Computed values

When a cubic FeRh(100)/tetragonal CoPt(001) stack is calculated with r2SCAN+rVV10, the work of separation (WoS) is 4.32 J m⁻², the shortest interatomic distance across the interface is 2.28 Å and the Φ(film) − Φ(substrate) is -0.875 eV.